DFT results

r²SCAN predicts that WMoCr (Amm2) has an average QTAIM charge of W of -0.22 e, an average QTAIM charge of Mo of -0.05 e and an average QTAIM charge of Cr of 0.27 e.

r²SCAN gives BaMgMnS3 (Cmcm) a barium electric field gradient (V_zz) of 2.38 ×10²¹ V/m², an EFG asymmetry (Ba) of 0.15, a magnitude of e²qQ/h at the Ba site of 13.6 MHz, a highest ν_NQR(Ba) of 6.81 MHz, a magnesium electric field gradient (V_zz) of 0.31 ×10²¹ V/m² and an EFG asymmetry (Mg) of 0.17.

r2SCAN+U shifted to the HSE06 gap predicts that SrFeSi4O10 (P4/ncc) has a lowest photon energy with direct absorption coefficient α_dir ≥ 1 μm⁻¹ of 4.96 eV, a calculated offset of the absorption onset above the band gap of 0.74 eV, a lowest photon energy with direct absorption coefficient α_dir ≥ 10 μm⁻¹ of 6.44 eV, a direct contribution to the absorption coefficient at 589 nm of 0.00 per μm and a limiting efficiency of a 0.5-micrometre-thick solar cell based on the direct absorption spectrum of 0.0 %.

r²SCAN gives the 193Ir Mössbauer spectrum of Rh5IrZn4 (P4/mmm) an isomeric shift of iridium referred to Ir metal of 0.14 mm/s.

r²SCAN gives Fe2SbSe3 (Pm) (remark: metallic, and in good metals electrons carry most of the heat) a ratio of bulk modulus to shear modulus of 1.41, a longitudinal wave velocity of 3.94 km s⁻¹, a speed of sound (transverse waves) of 2.38 km s⁻¹, a v_m of 2.63 km s⁻¹, a Debye characteristic temperature of 287 K and a κ_min of 0.65 W/m·K.

r²SCAN predicts that Zr4GaGe (P4/mcc) has a calculated energy gap of 0.0 eV.

r2SCAN+rVV10 predicts that CuIn2PSe2 (I-4m2) has a magnitude of e²qQ/h at the In site of 83.5 MHz, a highest ν_NQR(In) of 12.8 MHz, a phosphorus electric field gradient (V_zz) of 0.29 ×10²¹ V/m², an EFG asymmetry (P) of 0.00, a selenium electric field gradient (V_zz) of -15.2 ×10²¹ V/m² and an EFG asymmetry (Se) of 0.56.

r2SCAN+rVV10 gives C6H22CuN4O8 (P-1) an effective density of states in the valence band at 300 K of 1e+21 cm^-3, an energy separation to the next valence band of the same spin of 0.98 eV and a magnitude of the VBM offset between spin channels of 0.49 eV.

r2SCAN+rVV10 gives Pa2SeBr8 (C2/m) a conduction-band effective mass of 12.00 m0.

r2SCAN+rVV10 gives Fr4PtO4 (I4/m) a Pt 5d orbital occupancy per atom of 7.7, an occupied Pt 5d band centre relative to E_F of -4.07 eV, an O 2p orbital occupancy per atom of 5.1 and an occupied O 2p band centre relative to E_F of -2.81 eV.

r²SCAN gives SrAl7 (Fm-3m) a K_0 of 62 GPa.

r²SCAN gives Ag13In5 (Pm) an average volume per atom of 19 Å3/atom.

r²SCAN predicts that LaNiSb2 (I4/mmm) has a DOS at the Fermi level of 0.66 per eV per atom.

r²SCAN gives YScFe10 (Pmmm) an yttrium site moment of -0.37 μ_B and a scandium site moment of -0.53 μ_B.

r²SCAN predicts that LiYPtGe2 (I-4m2) has a D(E_F) with spin-orbit interaction of 0.29 per eV per atom.

r²SCAN predicts that Ba3InGaSi2 (Imm2) has a real part of the relative permittivity at 633 nm of 8.8 and an absorptive part ε_2 of the complex permittivity for 633 nm light of 14.

r2SCAN+U predicts that BaNd2Mn2O7 (I4/mmm) has an elastic shear modulus of 78.4 GPa, a tensile modulus of 202 GPa, a Poisson's ratio of 0.29, a volumetric mass density of 6.85 g/cm3, a modulus of hydrostatic compression of 158 GPa and an elastic anisotropy index Aᵁ of 0.13.

r²SCAN gives gamma-lead tetragermanate a Pb 6s orbital occupancy per atom of 1.9, a centroid of the occupied Pb 6s PDOS (E_VBM = 0) of -4.81 eV, a Pb 6p orbital occupancy per atom of 0.8, a centroid of the occupied Pb 6p PDOS (E_VBM = 0) of -2.89 eV, a Ge 4s orbital occupancy per atom of 0.6 and a centroid of the occupied Ge 4s PDOS (E_VBM = 0) of -7.55 eV.

r²SCAN predicts that SrLa4In5 (P4/mmm) has a real part of the relative permittivity at 633 nm of -4.9 and an absorptive part ε_2 of the complex permittivity for 633 nm light of 22.

r²SCAN gives Ti8Zn2C3N3 (P-3m1) a DOS at the Fermi level of 0.37 per eV per atom.

r²SCAN predicts that Co2IrGa (F-43m) has a d_NN(Co–Co) of 2.54 Å, a d_NN(Co–Ga) of 2.54 Å and a d_NN(Co–Ir) of 2.54 Å.

r2SCAN+U predicts that TlCeIn2Cl6 (R3) has a Tl 6s orbital occupancy per atom of 1.9, a centroid of the occupied Tl 6s PDOS (E_VBM = 0) of -4.14 eV, a Tl 6p orbital occupancy per atom of 0.7, a Ce 5d orbital occupancy per atom of 1.5, a Ce 4f orbital occupancy per atom of 1.2 and a centroid of the occupied Ce 4f PDOS (E_VBM = 0) of -0.19 eV.

r2SCAN+U shifted to the HSE06 gap gives Pb2CrUO6 (C2/m) a refractive index at 589 nm in a direction 20° from the b axis of 2.53, a refractive index at 589 nm at 20° to the c axis of 2.54 and a refractive index along a* (λ = 589 nm) of 2.59.

HSE06 gives AgTa2O6 (C2/m) a calculated smallest direct gap of 2.05 eV and a calculated band gap in the presence of spin-orbit coupling of 1.80 eV.